Calculated properties

1. Sr2NiGe2 (C2/m): LDA density of states within about 0.4 eV of the Fermi energy 0.631 states/eV per atom
2. Al2CoRu (Pmm2, orthorhombic), neutral Al monovacancy (V(Al)) (next to 6 Al, 2 Co and 6 Ru), cell size N_atoms = 24: r2SCAN+SOC density of states within about 0.4 eV of the Fermi energy 0.708 states/eV per atom
3. Hf3Ti4C2N5 (R3m), Zr substituting for Hf (site 2 of 3), 11.1% Zr: GGA-PBEsol density of states within about 0.4 eV of the Fermi energy 0.326 states/eV per atom
4. Ti2Ir2Co2ZnIn (P-4m2), Cd substituting for Zn, 1 in 4: GGA-PBEsol density of states within about 0.4 eV of the Fermi energy 0.501 states/eV per atom, spin polarization near the Fermi level 34.04 %, cell spin magnetic moment 4.29 μ_B, maximum spin magnetic moment on a single atom 0.648 μ_B